First-principles data

r2SCAN meta-GGA run on YZn2MoO6 (Pc, no. 7) finished: largest atom-resolved magnetic moment = 0.80 μB, magnitude of the spin polarization at the Fermi level = 68 %, energy by which FM order is favored over the best competing order = -42 meV per magnetic atom